DFT results

We ran DFT (r2SCAN) on tetragonal Fe2 Si2 Th1 (I4/mmm, No. 139) (remark: With all its spins parallel, the crystal lies 43 meV per spin above this order in r2SCAN, which is far less than in the model. So its spins don't follow the model, and none of these values can be relied on) and found that its Néel temperature TN is 347 K, its magnetic transition temperature from mean-field theory (MFT) is 470 K, its Curie–Weiss temperature is -282 K, its energy width of the spin-wave spectrum is 487 meV and its spin-wave velocity along the fastest direction is 91 km/s. When tetragonal Al1 Rh4 (I4/m, No. 87) is calculated with DFT (r2SCAN), the R(450 nm) is 70 %, the R(550 nm) is 72 %, the R(633 nm) is 74 % and the R(650 nm) is 74 %. When tetragonal Se4 Tl4 V1 (I-42m, No. 121) is calculated with r2SCAN+rVV10, the Tl-6s N(EF) per eV per Tl atom is 0.026, the Tl-6p N(EF) per eV per Tl atom is 0.044, the V-3d N(EF) per eV per V atom is 1.22 and the Se-4p N(EF) per eV per Se atom is 0.17. We ran r2SCAN+rVV10 shifted to the HSE06 gap on CuC4N2H4Cl2 (C2/m) and found that its direct optical absorption onset E_onset at 1 μm⁻¹ is 3.25 eV, its computed blueshift of the absorption onset from the bandgap is 0.08 eV, its direct optical absorption onset E_onset at 10 μm⁻¹ is 3.32 eV, its direct contribution to the absorption coefficient at 589 nm is 0.00 per μm and its η_max of an ideal 0.5 μm thick solar cell (direct transitions only) is 2.2 %. We ran DFT (r2SCAN) on NbMn4Rh (F-43m) and found that its occupation n_4d per Nb atom is 4.4, its barycentre of the filled part of the Nb 4d band referenced to the Fermi energy is -2.29 eV, its occupation n_3d per Mn atom is 5.7, its barycentre of the filled part of the Mn 3d band referenced to the Fermi energy is -2.71 eV, its occupation n_4d per Rh atom is 8.3 and its barycentre of the filled part of the Rh 4d band referenced to the Fermi energy is -2.64 eV. We ran r2SCAN+U on triclinic Co1 Ir1 La1 O6 Ra1 (P1, No. 1) and found that its net magnetic moment μ is 0.0 μB/atom. We ran DFT (r2SCAN) on GaAl3N4 (Cm) and found that its second-order elastic constant C11 is 372 GPa, its second-order elastic constant C12 is 111 GPa, its second-order elastic constant C13 is 124 GPa, its second-order elastic constant C22 is 397 GPa, its second-order elastic constant C23 is 128 GPa and its second-order elastic constant C33 is 374 GPa. We ran DFT (r2SCAN) on full-Heusler Co2MnGa and found that its Co-3d N(EF) per eV per Co atom is 0.77, its Mn-3d N(EF) per eV per Mn atom is 0.55, its Ga-4s N(EF) per eV per Ga atom is 0.016 and its Ga-4p N(EF) per eV per Ga atom is 0.16. When the Mössbauer hyperfine parameters of 121Sb in cubic Ir1 Nb6 Sb1 (Pm-3, No. 200) is calculated with DFT (r2SCAN), the Sb isomer shift δ (vs. InSb) is 3.09 mm/s and the signed quadrupole coupling constant (QCC) of Sb is 0.00 mm/s. When TaV2Mo3 (P4/mmm) is calculated with DFT (r2SCAN), the ⟨q_Bader⟩(Ta) is 0.52 e, the ⟨q_Bader⟩(V) is 0.66 e and the ⟨q_Bader⟩(Mo) is -0.61 e. We ran DFT (r2SCAN) on rhombohedral Al9 Gd1 Ni3 (R32, No. 155) and found that its plasma energy ħω_p is 3.23 eV, its root mean square (RMS) electron velocity on the Fermi surface is 6.12 ×10⁵ m/s, its product of resistivity and mean free path is 29.7 ×10⁻¹⁶ Ω m², its min. plasma freq. is 2.98 eV, its maximum plasma energy ħω_p is 3.35 eV and its ρλ product along the best axis is 27.8 ×10⁻¹⁶ Ω m². When monoclinic Al2 Ni4 Y3 (C2/m, No. 12) is calculated with DFT (r2SCAN), the R(450 nm) is 51 %, the R(550 nm) is 56 %, the R(633 nm) is 57 % and the R(650 nm) is 57 %. We ran DFT (r2SCAN) on orthorhombic Eu1 N3 Np1 (Imma, No. 74) and found that its real part of the dielectric constant at a wavelength of 633 nm is 13 and its ε2 at 633 nm is 6.0. We ran DFT (r2SCAN) on monoclinic Cd1 Cs2 O4 Zn2 (C2/m, No. 12) and found that its Zn-site Vzz is 7.05 ×10²¹ V/m², its Zn-site field-gradient asymmetry parameter is 0.23, its unsigned quadrupole coupling constant (QCC) of Zn is 20.8 MHz and its maximum zinc nuclear quadrupole resonance (NQR) frequency is 6.17 MHz. When tetragonal Au2 In1 Tm2 (P4/mbm, No. 127) is calculated with DFT (r2SCAN), the ⟨q_Bader⟩(Tm) is 1.69 e, the ⟨q_Bader⟩(Au) is -1.55 e and the ⟨q_Bader⟩(In) is -0.28 e. We ran DFT (r2SCAN) on orthorhombic Fe2 O1 Se2 Sr1 (Pmmn, No. 59) and found that its second-order elastic constant C44 is 21.9 GPa, its second-order elastic constant C55 is 26.9 GPa and its second-order elastic constant C66 is 24.6 GPa. We ran r2SCAN shifted to the HSE06 gap on orthorhombic H8 Sr1 Y2 (Immm, No. 71) and found that its long-wavelength refractive index is 2.53, its high-frequency dielectric constant ε∞ is 6.42, its n(589 nm) is 2.86, its long-wavelength Δn is 0.205, its Δn(589 nm) is 0.460 and its direct optical absorption onset E_onset at 1 μm⁻¹ is 2.36 eV. When Cu3Al (Immm) is calculated with DFT (r2SCAN), the hyperbolic bandwidth is 0.00 eV and the mean ε2 over 800–2500 nm (interband only, no Drude term) is 14. When triclinic Cu1 Pd2 Zn9 (P-1, No. 2) is calculated with DFT (r2SCAN), the E_f is -0.2 eV per atom. When orthorhombic In1 Ni6 Sb1 (Pmm2, No. 25) is calculated with DFT (r2SCAN), the In-site Vzz is 0.98 ×10²¹ V/m², the In-site field-gradient asymmetry parameter is 0.84, the unsigned quadrupole coupling constant (QCC) of In is 18.3 MHz, the maximum indium nuclear quadrupole resonance (NQR) frequency is 2.87 MHz, the Sb-site Vzz is 2.43 ×10²¹ V/m² and the Sb-site field-gradient asymmetry parameter is 0.82. When orthorhombic Ge1 La6 Sn2 (Amm2, No. 38) is calculated with DFT (r2SCAN), the total spin moment (SOC included) is 1.03 μB per formula unit. We ran r2SCAN+rVV10 on orthorhombic Cl3 F3 N3 P3 (Cmc21, No. 36) and found that its second-order elastic constant C44 is 4.1 GPa, its second-order elastic constant C55 is 7.8 GPa and its second-order elastic constant C66 is 10.6 GPa. When monoclinic Bi3 Sc1 Sr3 (C2/m, No. 12) is calculated with r2SCAN+rVV10, the me* at 4° from [10−1] is 0.53 m0, the me* at 11° from [101] is 1.1 m0 and the electron effective mass along b is 3.6 m0. We ran r2SCAN+U+rVV10 on monoclinic Cl8 Fe2 Mn1 (C2/m, No. 12) and found that its average volume per atom is 26 Å3/atom. We ran r2SCAN+rVV10 on rhombohedral Br6 Mg1 Sb1 (R-3m, No. 166) and found that its DOS at EF with SOC is 0.43 per eV per atom. We ran r2SCAN+U on orthorhombic Cu1 O2 Pt1 (Pmna, No. 53) and found that its Néel temperature TN is 62 K, its magnetic transition temperature from mean-field theory (MFT) is 85 K, its Curie–Weiss temperature is -85 K, its energy width of the spin-wave spectrum is 44 meV and its spin-wave velocity along the fastest direction is 16 km/s. We ran r2SCAN+rVV10 shifted to the HSE06 gap on trigonal Cs1 I6 Rb1 Tc1 (P312, No. 149) and found that its computed blueshift of the absorption onset from the bandgap is 0.04 eV, its direct optical absorption onset E_onset at 10 μm⁻¹ is 2.28 eV, its direct contribution to the absorption coefficient at 589 nm is 0.00 per μm and its η_max of an ideal 0.5 μm thick solar cell (direct transitions only) is 17.9 %. When rhombohedral Br1 Cu1 O2 Sr2 (R-3m, No. 166) is calculated with DFT (r2SCAN), the bulk modulus K is 53 GPa. We ran r2SCAN+rVV10 on tetragonal Cu1 In2 Na1 Te4 (I-4, No. 82) and found that its ab-plane effective electron mass is 0.12 m0 and its electron effective mass along c is 0.13 m0. When La2In2Ga (C2/m) is calculated with DFT (r2SCAN), the ρλ product along the least favorable axis is 42.8 ×10⁻¹⁶ Ω m². We ran DFT (r2SCAN) on rhombohedral Nb1 O24 P6 Sb3 (R3, No. 146) and found that its Nb-site Vzz is 3.31 ×10²¹ V/m², its Nb-site field-gradient asymmetry parameter is 0.00, its unsigned quadrupole coupling constant (QCC) of Nb is 25.6 MHz and its maximum niobium nuclear quadrupole resonance (NQR) frequency is 4.26 MHz. We ran DFT (r2SCAN) on Pr2Al3Ge4 (Cmce) and found that its unscreened intraband plasma energy is 3.50 eV, its minimum principal-axis bare plasma energy ħω_p,min is 2.11 eV, its lowest volume plasmon energy Ep is 15.12 eV, its solar energy absorption of an opaque layer is 37 %, its daylight transmission at 10 nm thickness is 13 % and its hyperbolic bandwidth is 0.00 eV.